Calculated properties

Task: estimate the r2SCAN + Landauer transport result for Ru at the Σ5 (210)[001] symmetric tilt grain boundary of Cu (fcc) (on Cu sites, solute coverage 3.5 atoms/nm²) (remark: this method missed its lab check on pure metals' clean boundaries; what a magnetic solute adds depends strongly on the functional; the functionals differ on the solute's moment; may not be converged).
Answer: specific resistance of one spin channel alone (spin up) 0.638 fΩ m² and specific resistance of one spin channel alone (spin down) 1.38 fΩ m²